Computed values

Crystal; Space group; System; Functional; Remark; Volume change at 1% tensile strain [%]; Volume change at 2.5% tensile strain [%]; Volume change at 5% tensile strain [%]; Volume change at 7.5% tensile strain [%]; Volume change at 10% tensile strain [%]; Volume change at 12.5% tensile strain [%]
elemental silicon; Fd-3m, #227; ordered alloy with oxygen at a site fraction x = 1/16 on the silicon sublattice, neutral Si15O cell of symmetry Imm2, in tension along [111], other stresses relaxed; r²SCAN; the cell distorts with no load, and only one orientation of that was followed; 0.7; 1.7; 3.4; 5.2; 7.1; 9.1